{"compound": "PF3 adsorbed on Ru(0001) precovered with 3.8 N per nm²", "system": "1.59 nm² cell", "method": "rev-vdW-DF2", "net Bader charge on the adsorbate [e]": -0.03, "work function change on adsorption [eV]": 0.06, "highest harmonic wavenumber of the adsorbate [cm-1]": 821}
{"compound": "TiCl4 on Ge(111) terminated by one H atom per surface Ge atom", "system": "0.80 intact molecules per nm²", "method": "r²SCAN+rVV10", "remark": "the gap nearly closes, so it's sensitive to the cell and method", "net Bader charge on the adsorbate [e]": -0.04, "vacuum level shift on adsorption [eV]": 0.11}
{"compound": "La(iPrCp)3 adsorbed on α-cristobalite SiO2(101) with 4.9 single silanols per nm²", "system": "0.61 intact molecules per nm²", "method": "r²SCAN+rVV10", "net Bader charge on the adsorbate [e]": 0.05, "vacuum level shift on adsorption [eV]": -0.06}
{"compound": "CCHCCHCO_ads on rhodium (111)", "method": "rev-vdW-DF2", "net Bader charge on the adsorbate [e]": -0.89, "work function change on adsorption (one adsorbate per 1.01 nm²) [eV]": -0.32, "highest harmonic wavenumber of the adsorbate [cm-1]": 3007}
{"compound": "N2 adsorbed on NH-precovered Ir(111) with 7.8 NH per nm²", "system": "surface cell area 1.03 nm²", "method": "rev-vdW-DF2", "remark": "the layer rearranges into a higher form than its reference, and a lower one may exist", "net Bader charge on the adsorbate [e]": -0.33, "work function change on adsorption [eV]": 0.36, "highest harmonic wavenumber of the adsorbate [cm-1]": 2054}
{"compound": "cyclo[CCHCHCHCH] adsorbed on Si-terminated NiSi2(111)", "method": "rev-vdW-DF2", "net Bader charge on the adsorbate [e]": -1.63, "work function change on adsorption (one adsorbate per 1.15 nm²) [eV]": -0.38, "highest harmonic wavenumber of the adsorbate [cm-1]": 3120}
{"compound": "SiMe3(OMe) adsorbed on fluorinated monoclinic HfO2(-111), with 18.3 F per nm²", "system": "coverage 0.76 per nm², intact", "method": "r²SCAN+rVV10", "remark": "the surface is metastable, as it has a lower form; a bond of the surface opens", "net Bader charge on the adsorbate [e]": 0.18, "vacuum level shift on adsorption [eV]": -1.69}
{"compound": "NH3 adsorbed on NH-precovered Mo(110) with 7.1 NH per nm²", "system": "surface cell area 1.12 nm²", "method": "rev-vdW-DF2", "remark": "the layer rearranges into a lower form than its reference; the search may have missed a lower arrangement of the layer", "net Bader charge on the adsorbate [e]": 0.01, "work function change on adsorption [eV]": -0.48, "highest harmonic wavenumber of the adsorbate [cm-1]": 3406}
{"compound": "Ni(Me-amd)2 adsorbed on Al/Ni-terminated NiAl(110) precovered with 21.9 Ni per nm²", "system": "1.64 nm² cell, Me-amd: N,N'-dimethylacetamidinate", "method": "rev-vdW-DF2", "remark": "the surface itself rearranges; the program warned about an electronic state", "net Bader charge on the adsorbate [e]": -0.21, "work function change on adsorption [eV]": -1.58, "highest harmonic wavenumber of the adsorbate [cm-1]": 3042}
{"compound": "SiH2F adsorbed on Si-terminated C54-TiSi2(111)", "method": "rev-vdW-DF2", "net Bader charge on the adsorbate [e]": -0.30, "work function change on adsorption (one adsorbate per 1.36 nm²) [eV]": 0.07, "highest harmonic wavenumber of the adsorbate [cm-1]": 2157}
{"compound": "HfCl4 on the hydroxylated (111) surface of cubic bixbyite In2O3, 3.4 bridging OH nm⁻²", "system": "0.56 intact molecules per nm²", "method": "r²SCAN+rVV10", "remark": "at best metastable, as a reacted form is lower in r2SCAN+rVV10; a bond of the surface opens", "net Bader charge on the adsorbate [e]": -0.14, "vacuum level shift on adsorption [eV]": 1.19}
{"compound": "Pt(CH3)2_ads on platinum (111)", "method": "rev-vdW-DF2", "net Bader charge on the adsorbate [e]": 0.17, "work function change on adsorption (one adsorbate per 1.29 nm²) [eV]": -0.57, "highest harmonic wavenumber of the adsorbate [cm-1]": 3036}
{"compound": "Mo((CH3)3CNH)N adsorbed on Mo/N-terminated β-Mo2N(001)", "method": "rev-vdW-DF2", "net Bader charge on the adsorbate [e]": -0.74, "work function change on adsorption (one adsorbate per 1.08 nm²) [eV]": -0.40, "highest harmonic wavenumber of the adsorbate [cm-1]": 3247}
{"compound": "AlCl3I adsorbed on Al-terminated Al3Ta(110)", "method": "rev-vdW-DF2", "remark": "some starts fell apart, so it may be short-lived", "net Bader charge on the adsorbate [e]": -0.88, "work function change on adsorption (one adsorbate per 1.4 nm²) [eV]": 0.75, "highest harmonic wavenumber of the adsorbate [cm-1]": 535}
{"compound": "C6H6 adsorbed on (112)-oriented, Si-terminated tetragonal MoSi2 after predeposition of 16.9 Si atoms per nm²", "system": "surface cell area 1.24 nm²", "method": "rev-vdW-DF2", "remark": "the surface itself rearranges; the layer rearranges into a lower form than its reference; the layer has a lower arrangement that the search missed", "net Bader charge on the adsorbate [e]": -1.10, "work function change on adsorption [eV]": -0.56, "highest harmonic wavenumber of the adsorbate [cm-1]": 3091}
{"compound": "CH3C_ads on copper (111)", "method": "rev-vdW-DF2", "net Bader charge on the adsorbate [e]": -0.40, "work function change on adsorption (one adsorbate per 0.9 nm²) [eV]": -0.39, "highest harmonic wavenumber of the adsorbate [cm-1]": 2969}